First-principles data

crystal & space group & functional & result \\
\hline
Ba2Mg & I4/mmm & PBEsol with the coupling to phonons & Sommerfeld coefficient γ 13.04 mJ/(mol K²) \\
beta-strontium imide & - & r²SCAN+rVV10 & largest Brillouin figure n⁷p²/ρv 125 10⁻⁹ m² s/kg; change of the mean refractive index with pressure 4.57 10⁻³ per GPa; largest stress-optic coefficient 11.84 per TPa; largest acousto-optic figure of merit for longitudinal sound 2.72 10⁻¹⁵ s³/kg \\